Computed values

With r2SCAN+rVV10, we obtain for Pm-3m ScAl3(110) on Fm-3m Rb2O(110), fit 3 (remark: this method failed a lab check: work of separation) an ideal work of separation of 1.54 J/m². With r2SCAN+rVV10, we obtain for Ar(100) [Fm$\bar{3}$m] covered by CaTe(100) [Fm$\bar{3}$m], fit 2 an ideal work of separation of 0.104 J/m², a shortest nearest-neighbor distance across the interface of 3.31 Å and an interfacial dipole energy of 0.375 eV. Calculations on P-3m1 Ta2C(0001) on I41/a CaMoO4(101) with r2SCAN+rVV10 (remark: this method failed a lab check: work of separation) yield an ideal work of separation of 1.86 J/m². Calculations on HfO$_2$(110) [Fm$\bar{3}$m] covered by TiSi$_2$(021) [Cmcm] with r2SCAN+rVV10 (remark: this method failed a lab check: work of separation) yield an ideal work of separation of 1.23 J/m². With r2SCAN+rVV10, we obtain for AlAs(110) [F$\bar{4}$3m] covered by NdZn(110) [Pm$\bar{3}$m] (remark: this method failed a lab check: work of separation) an ideal work of separation of 1.76 J/m². With r2SCAN+rVV10, we obtain for I41md TaP(101) on Imm2 Cu2SnTe3(121) an ideal work of separation of 1.66 J/m², a shortest nearest-neighbor distance across the interface of 2.34 Å and a contact potential difference Φ(TaP) − Φ(Cu$_2$SnTe$_3$) of -0.247 eV. Calculations on CuGaSe$_2$(101) [I$\bar{4}$2d] covered by AgGaS$_2$(101) [I$\bar{4}$2d] with r2SCAN+rVV10 yield an ideal work of separation of 1.31 J/m², a shortest nearest-neighbor distance across the interface of 2.27 Å and an interfacial dipole energy of 0.254 eV. With r2SCAN+rVV10, we obtain for LaCuOSe(101) [P4/nmm] covered by Al(111) [Fm$\bar{3}$m], fit 2 (remark: this method failed a lab check: work of separation) an ideal work of separation of 0.961 J/m². With r2SCAN+rVV10, we obtain for R-3c AlF3(01-12) on R-3c TeO3(01-12) an ideal work of separation of 2.42 J/m², a shortest nearest-neighbor distance across the interface of 1.82 Å and an interfacial dipole energy of 0.700 eV. Calculations on TiO$_2$(112) [I4$_1$/amd] covered by MgB$_2$(0001) [P6/mmm] with r2SCAN+rVV10 (remark: this method failed a lab check: work of separation) yield an ideal work of separation of 1.75 J/m². With r2SCAN+rVV10, we obtain for PdSi(011) [Pnma] covered by Sn(110) [I4$_1$/amd] an ideal work of separation of 1.56 J/m², a shortest nearest-neighbor distance across the interface of 2.59 Å and a contact potential difference Φ(Sn) − Φ(PdSi) of -0.329 eV. With r2SCAN+rVV10, we obtain for CuAu$_3$(111) [Pm$\bar{3}$m] covered by Cr$_2$AlC(0001) [P6$_3$/mmc] an ideal work of separation of 4.07 J/m², a shortest nearest-neighbor distance across the interface of 2.70 Å and a contact potential difference Φ(Cr$_2$AlC) − Φ(CuAu$_3$) of -0.449 eV.